OH-terminated amorphous HfO₂ (6.7 OH nm⁻²), reaction O-H* + Hf(OtBu)4 → O-Hf(OtBu)3* + tBuOH (Hf(OtBu)4 = tetrakis(tert-butoxo)hafnium) at a full inhibitor layer of acetylacetone (enol) (bound by Hacac + OH* → C5H7O2* + H2O; 3.3 per nm²), 1.19 nm² cell, gas at 10 Pa | transition-state theory on r2SCAN+rVV10 (remark: not checked against measurements; crowded by its periodic images; from a constrained structure, not a true saddle; one patch of a glass that a learned potential made; the final products' energy is unknown; with estimated vibrations) | base-10 logarithm of the per-site net rate in s⁻¹ at 150 °C, assuming no competing reactions: -45.3 | base-10 logarithm of the per-site net rate in s⁻¹ at 250 °C, assuming no competing reactions: -38.2 | base-10 logarithm of the per-site net rate in s⁻¹ at 350 °C, assuming no competing reactions: -33.4
amorphous Si₃N₄ with 4.3×10¹⁴ cm⁻² NH₂ and 4.3×10¹⁴ cm⁻² NH, reaction Mo(C6H6)2 → Mo(C6H6)* + C6H6 at a full inhibitor layer of acetylacetone (enol) (bound by Hacac + NH2* → C5H7O2* + NH3; 3.4 per nm²), less one molecule per cell,, 1.16 nm² cell, gas at 10 Pa | transition-state theory on HSE06-D3(BJ)//r2SCAN+rVV10 (remark: not checked against measurements; a structure isn't fully relaxed; an unconfirmed saddle; an upper limit; assumes that the by-product leaves freely; its edge-sharing tetrahedra may be unusually reactive; one patch of a glass that a learned potential made; the final products' energy is unknown; the slab has a lower form; with estimated vibrations) | base-10 logarithm of the per-site net rate in s⁻¹ at 150 °C, assuming no competing reactions: -26.6 | base-10 logarithm of the per-site net rate in s⁻¹ at 250 °C, assuming no competing reactions: -21.6 | base-10 logarithm of the per-site net rate in s⁻¹ at 350 °C, assuming no competing reactions: -18.1
α-cristobalite SiO₂(101) surface with 4.9 NH₂ groups per nm², reaction N-H* + RuO4 → N-RuO3(OH)*, 1.63 nm² cell, gas at 10 Pa | transition-state theory on HSE06-D3(BJ)//r2SCAN+rVV10 (remark: r2SCAN+rVV10 missed its lab check on sticking probabilities; its electronic state is in doubt; the product can fall back, so it assumes a further step that takes 1 s; the slab has a lower form; the surface is metastable, as it has a lower form) | base-10 logarithm of the per-site net rate in s⁻¹ at 150 °C, assuming no competing reactions: -18.1 | base-10 logarithm of the per-site net rate in s⁻¹ at 250 °C, assuming no competing reactions: -17.1 | base-10 logarithm of the per-site net rate in s⁻¹ at 350 °C, assuming no competing reactions: -16.4 | base-10 logarithm of the per-site net rate in s⁻¹ at 450 °C, assuming no competing reactions: -15.9
bare Cu(111) surface, reaction HfCl4 → HfCl3* + Cl* at a full inhibitor layer of ethanol (bound by EtOH → C2H5O* + ½ H2; 4.7 per nm²), 1.48 nm² cell, gas at 10 Pa | transition-state theory on r2SCAN+rVV10 (remark: not checked against measurements; from a constrained structure, not a true saddle; includes a rearrangement of the surface; the inhibitors move aside, over an unknown barrier; the top may be a constrained point on the way into the layer; with estimated vibrations) | base-10 logarithm of the per-site net rate in s⁻¹ at 150 °C, assuming no competing reactions: 0.8 | base-10 logarithm of the per-site net rate in s⁻¹ at 250 °C, assuming no competing reactions: 0.9 | base-10 logarithm of the per-site net rate in s⁻¹ at 350 °C, assuming no competing reactions: 1.0